## Ba3CoO9Sb2 (space group P6_3/mmc)
r2SCAN+U results
Co spin moment magnitude (with SOC): 2.63 Bohr magnetons

## Ba3CuTa2O9 (space group C2/m)
r2SCAN+U results
Cu spin moment magnitude (with SOC): 0.75 Bohr magnetons

## Br5ClCs2Np (space group I4mm)
r2SCAN+rVV10 results
Np spin moment magnitude (with SOC): 2.74 Bohr magnetons

## EuOsP2Ru (space group I-4m2)
DFT-r2SCAN results
Eu spin moment magnitude (with SOC): 6.76 Bohr magnetons
total spin moment M_spin with spin–orbit coupling (SOC): 6.85 μB per formula unit

## CoGe4Pt3 (space group Pm)
DFT-r2SCAN results
Co spin moment magnitude (with SOC): 0.97 Bohr magnetons

## HfO7Si2V (space group C2)
r2SCAN+U results
V spin moment magnitude (with SOC): 2.27 Bohr magnetons

## AgAuV2S4 (space group P-3m1)
DFT-r2SCAN results
V spin moment magnitude (with SOC): 0.81 Bohr magnetons

## GdO6Ra2U (space group Fm-3m)
r2SCAN+U results
Gd spin moment magnitude (with SOC): 6.81 Bohr magnetons
U spin moment magnitude (with SOC): 0.84 Bohr magnetons

## MgMnRbTe3 (space group P2_1/m)
r2SCAN+rVV10 results
Mn spin moment magnitude (with SOC): 4.07 Bohr magnetons

## BGd2Re2Si2 (space group C2/m)
DFT-r2SCAN results
Gd spin moment magnitude (with SOC): 7.00 Bohr magnetons
total spin moment M_spin with spin–orbit coupling (SOC): 14.23 μB per formula unit

## Mg2FeSbO6 (space group P21/m)
r2SCAN+U results
Fe spin moment magnitude (with SOC): 4.01 Bohr magnetons

## Ba2MnSe5Th (space group Cmc2_1)
r2SCAN+rVV10 results
Mn spin moment magnitude (with SOC): 4.17 Bohr magnetons

## Cr14VW (space group Cmmm)
DFT-r2SCAN results
V spin moment magnitude (with SOC): 1.66 Bohr magnetons
W spin moment magnitude (with SOC): 0.78 Bohr magnetons
total spin moment M_spin with spin–orbit coupling (SOC): 0.25 μB per formula unit

## HgNpO8S2 (space group P-3m1)
r2SCAN+rVV10 results
Np spin moment magnitude (with SOC): 2.47 Bohr magnetons

## TlInUCl6 (space group P-31c)
r2SCAN+U results
U spin moment magnitude (with SOC): 1.78 Bohr magnetons
total spin moment M_spin with spin–orbit coupling (SOC): 1.90 μB per formula unit

## Tl2RhW3O12 (space group C2/m)
DFT-r2SCAN results
Rh spin moment magnitude (with SOC): 0.48 Bohr magnetons
total spin moment M_spin with spin–orbit coupling (SOC): 0.98 μB per formula unit